Task: estimate the HSE06@PBE result for Al2InGaO6 (R3) (at a pressure of 2 GPa).
Answer: calculated E_gap 4.99 eV